[r²SCAN ΔSCF on r²SCAN+rVV10 geometries] clean RuAl(110) slab, surface Ru atom (bonded to 6 Al and 4 Ru, and to C and Al of the adsorbate; 0.2 Å above the adsorbate-free surface's top heavy atom) beside intact adsorbed AlMe2(OiPr), adsorbed at a surface density of 1.00 × 10¹⁴ per cm² (remark: its lab check passed, but had no case like this; at best metastable, as a reacted form is lower): binding energy offset of the ruthenium 3d5/2 photoemission peak from the substrate's own peak = 0.19 eV, initial-state term of ΔEB(Ru 3d5/2) relative to the substrate line = 0.19 eV, Ru 3d5/2 core-level shift from the substrate line (final-state part only) = 0.00 eV